Computed values

Within RPBE//rev-vdW-DF2, the bond scission of adsorbed CH<sub>3</sub>N(CH)CH<sub>2</sub> that gives CH<sub>3</sub>N(CH)CH* and H* on nickel (111) (remark: not checked against measurements) is found to have a ΔE of reaction with adsorbates at infinite separation of -0.07 eV.
Within scalar-relativistic ωB97M-V, a neutral Ne atom interacting with a neutral Co atom in vacuum (lowest-energy spin-unrestricted solution found) (remark: unlike r2SCAN's) is found to have a number of spin-up minus spin-down electrons with the atoms 1.5 Å apart of 1.
An O atom (bonded to 1 In and 3 Zn; to 2 In and 2 Zn without the defect; 3.89 Å from the defect) at interstitial H (charge +1; as a hydroxyl; nearest metals Zn at 2.4 Å, Zn at 2.4 Å, In at 2.6 Å, Zn at 2.8 Å and Zn at 2.9 Å) in amorphous In-Ga-Zn oxide (In:Ga:Zn = 3:1:1) was studied in HSE06 on r²SCAN geometries (remark: such values missed their lab check; a learned potential made the glass), where its electric quadrupole coupling constant C_Q of the O-17 nucleus equals 4.48 MHz.
the reaction of H<sub>3</sub>O⁺(aq) with the Ga<sub>2</sub>O<sub>3</sub> model cluster GaF<sub>2</sub>(H<sub>2</sub>O)-OGa(OH)<sub>2</sub>(H<sub>2</sub>O) that hydrolyzes the Ga–O bond (3 more waters included explicitly, 1 mol dm⁻³ etchant, proceeds by hydrolysis) was studied in ωB97M-V/C-PCM//B3LYP-D4 (remark: this method missed its lab check; the metal has fewer neighbors than in many solids, so may react far more easily than its film; the metal may hold too few waters; ωB97M-V's barriers on metals are below measured ones; forms with a further bridge, which can be much lower, were left out), where its Gibbs free energy barrier at 25 °C (largest rise from the reactants or any preceding minimum) equals 46.0 kJ/mol and its common logarithm of the transition-state theory (TST) rate per bond per second in 1 molar etchant at 25 °C equals 4.7.